TiTaNbCo (space group F-43m, #216), constrained to the TiTaMoCo lattice
functional: DFT-PBEsol
magnetic moment: 0.00 μB/atom